First-principles data

Formula & Space group & System & Functional & Depairing current density without defects [MA/cm²] \\
\hline
C15 W2Hf & Fd-3m & - & derived from Eliashberg theory (on r²SCAN's linear response, with PBEsol's spin-orbit correction) & 0.00 \\
Ni4Sb3Te5 & R3 & - & derived from Eliashberg theory (on r²SCAN's linear response, with PBEsol's spin-orbit correction) & 0.84 \\
Y2CuSn6 & Cmmm & - & derived from Eliashberg theory (on r²SCAN's linear response, with PBEsol's spin-orbit correction) & 0.00 \\
Pd2Te & Cmc21 & spin-orbit: if heavy & derived from Eliashberg theory (on r²SCAN's linear response, with PBEsol's spin-orbit correction) & 14.7 \\